Calculated properties

With r2SCAN+rVV10, we obtain for neutral N in an interstitial position (N_i) in CaPdIn5 in P4/mmm (28-atom cell, from the pure elements) (remark: doubtful) a defect formation energy of 0.50 eV. Calculations on a neutral In monovacancy (V_In) (site 1 of 4) in In4GaAlSb6 in P3m1 (36-atom cell, from the pure elements) with r2SCAN (remark: doubtful) yield a defect formation energy of 2.60 eV. With r2SCAN+SOC, we obtain for a neutral Pt monovacancy (V_Pt) in Ba2PtSi in R3m (28-atom cell, from the pure elements) (remark: doubtful: it includes the strain energy of another functional's geometry) a defect formation energy of 2.32 eV. With r2SCAN, we obtain for a neutral Cr monovacancy (V_Cr) in CrPd2Au in P4/mmm (32-atom cell, from the pure elements) a defect formation energy of 1.45 eV. With PBEsol, we obtain for a neutral Ir monovacancy (V_Ir) in IrNi3Si4 in R3 (32-atom cell, from the pure elements) a defect formation energy of 1.99 eV. With MACE-MPA-0 (machine-learned potential), we obtain for a neutral Mo monovacancy (V_Mo) (site 1 of 3) in Mo3MnGa2C2 in P3m1 (32-atom cell, from the pure elements) a defect formation energy of 2.12 eV. Calculations on neutral He in an interstitial position (He_i) in Cs2ZnS2 in Ibam (30-atom cell, from the pure elements) with PBEsol yield a defect formation energy of 0.21 eV. Calculations on a neutral Sb-on-Ga antisite (Sb_Ga) (site 4 of 7) in Ga7P6Sb in R3m (42-atom cell, from the pure elements) with MACE-MPA-0 (machine-learned potential) yield a defect formation energy of 1.80 eV. With SevenNet-l3i5 (machine-learned potential), we obtain for a neutral Ge vacancy in YCoGe in P4/nmm (24-atom cell, from the pure elements) a defect formation energy of 3.18 eV. Calculations on a neutral Ir monovacancy (V_Ir) (next to 2 In and 10 Ir) in Ir7In in Fm-3m (32-atom cell, Ir-rich) with optB88-vdW (remark: doubtful: it includes the strain energy of another functional's geometry) yield a defect formation energy of 1.08 eV. With PBEsol, we obtain for a neutral B monovacancy (V_B) in LaZrNi8B2 in P6/mmm (36-atom cell, from the pure elements) a defect formation energy of 1.17 eV. Calculations on a neutral K monovacancy (V_K) in CsKIn2Pb2 in P4mm (24-atom cell, from the pure elements) with PET-OMat-S (machine-learned potential) yield a defect formation energy of 1.05 eV. Calculations on a neutral Ti monovacancy (V_Ti) in Ba3Ti2InO9 in P-3m1 (30-atom cell, from the pure elements) with HSE06 (remark: doubtful: it includes the strain energy of another functional's geometry) yield a defect formation energy of 14.96 eV. With r2SCAN, we obtain for neutral F in an interstitial position (F_i) in MgCd3SeTe3 in P3m1 (32-atom cell, from the pure elements) a defect formation energy of -2.78 eV. Calculations on neutral Li in an interstitial position (Li_i) in Hf2Pt3Se5Te5 in P1 (30-atom cell, from the pure elements) with PET-OMat-S (machine-learned potential) (remark: doubtful: it includes the strain energy of another functional's geometry) yield a defect formation energy of -1.05 eV. Calculations on a neutral Si monovacancy (V_Si) (5-fold site) in Ca2Pt7GaSi3 in I-4m2 (26-atom cell, from the pure elements) with HSE06 (remark: doubtful: it includes the strain energy of another functional's geometry) yield a defect formation energy of 3.30 eV.